DFT results

compound  space group  case  functional  remark  result
GaGe2Sb  I-42d  neutral Ga_Ge center, 32-site supercell, all Δμ = 0 relative to the elemental phases  SevenNet-0 (machine-learned potential)  -  E_f 0.1 eV
B3Si  Imma  Ni_Si center (site 1 of 2), substitution level 1/8  B1WC  -  cell spin magnetic moment 1.996 Bohr magnetons; highest spin moment of any atom 0.949 Bohr magnetons
CdMg2S2Se (100)  Cmc21  6.2-Å-thick slab  MACE-MPA-0+D3(BJ) (machine-learned potential)  -  γ_surf 0.7 J/m2
NiCo3Hf2Si4  P-4m2  Ta_Hf center, substitution level 1/8  PBEsol  doubtful  cell spin magnetic moment 2.214 Bohr magnetons